| formula | symmetry | case | theory | remark | complex binding energy (neutral pair from neutral constituents, isolated defects minus complex) [eV] |
|---|---|---|---|---|---|
| monoclinic HfO2 | P21/c | W on Hf's site next to a vacancy of Hf | HSE06 | the host may rearrange around W_Hf–v_Hf(0); W_Hf–v_Hf can rearrange into a lower defect; the host may rearrange around v_Hf(0) | 3.39 |